First-principles data

Na5Nb2Se8I5 (P1) was studied in HSE06, where its computed VBM–CBM gap equals 1.7 eV.